Calculated properties

| crystal | space group | system | method | result |
|---|---|---|---|---|
| monoclinic niobium tungsten sulfide (NbWS4) | Cm | - | PBE+D3(BJ) | mean atomic volume 18 A^3/atom |
| TiSiN2O | Cc | (010) surface, 8.7 Å film | HSEsol | calculated bandgap energy 3.0 eV |